r2SCAN gives UPH [P-6m2] a colour CIELAB (L*) of 70, a colour CIELAB (a*) of 5, a colour CIELAB (b*) of -3 and a colour CIELAB (C*) of 6. r²SCAN+rVV10 shifted to the HSE06 gap predicts that MgZrCl6 [P-31c] has a refractive index at 589 nm (across c) of 1.90 and a refractive index at 589 nm (along c) of 1.87. r2SCAN predicts that NiPd2Sn6 [P21/c] has a formation energy of -0.18 eV/atom. r2SCAN predicts that VMo3P2 [Immm] has a mean Bader charge (V) of 0.91 e, a mean Bader charge (Mo) of 0.49 e and a mean Bader charge (P) of -1.19 e. r2SCAN predicts that CoPt6Zn [P4/mmm] has a mean interband ε2 from 800 to 2500 nm of 49. r2SCAN predicts that CaMg3 [Fm-3m] has a mean Bader charge (Ca) of 1.17 e and a mean Bader charge (Mg) of -0.39 e. r²SCAN+rVV10 gives La2YSb3 [P-3m1] a states at the Fermi level of 0.095 per eV per atom. r²SCAN+U+rVV10 predicts that Rb3Mo2Br9 [P63/mmc] has a field gradient Vzz (Mo) of -0.132 ×10²¹ V/m², a field gradient's asymmetry (Mo) of 0.26, a quadrupole coupling size (Mo) of 0.070 MHz and a highest NQR line (Mo) of 0.021 MHz. r2SCAN predicts that BaMg11Pd [C2/m] has an interband ε2 (3 eV) of 5.7 and an interband ε2 (5 eV) of 1.6. r²SCAN+rVV10 predicts that PdSe6Cl2 [P21/c] has a calculated least direct gap of 1.25 eV. r2SCAN predicts that La2AuGa7 [P4mm] has a states at Fermi level with spin-orbit coupling of 0.27 per eV per atom. r2SCAN predicts that Au5ZnGa [Cmcm] has a states at the Fermi level of 0.27 per eV per atom. r²SCAN shifted to the HSE06 gap predicts that Li2BeSiO4 [C2221] has a refractive index at long wavelengths of 1.60, an electronic permittivity of 2.55, a refractive index at 589 nm of 1.61, a birefringence at long wavelengths of 0.013, a birefringence at 589 nm of 0.014 and a Abbe number of 84. As measured, Li2BeSiO4 (liberite, Pc) has a refractive index of 1.633 (at 589 nm, middle principal value). r2SCAN gives Mn3Ni12Sn [P4/mmm] a states at Fermi level with spin-orbit coupling of 0.54 per eV per atom. r2SCAN gives Hf2SbAs [R3m] a plasma frequency of 0.95 eV, a rms Fermi velocity of 3.58 ×10⁵ m/s, a resistivity times mean free path of 208 ×10⁻¹⁶ Ω m², a lowest plasma frequency of 0.67 eV, a highest plasma frequency of 1.06 eV and a resistivity times mean free path along best axis of 169 ×10⁻¹⁶ Ω m². r²SCAN+rVV10 gives Tl3TcBr7 [Cm] an energy above hull of 78 meV/atom, a cohesive energy of 2.95 eV/atom, a density of 5.87 g/cm³ and a formation energy with spin-orbit coupling of -0.716 eV/atom.